Computed values

Within r2SCAN+rVV10, zinc-blende Ge0.5Si0.5 is found to have a band gap change under 1% in-plane tensile strain of -174 meV.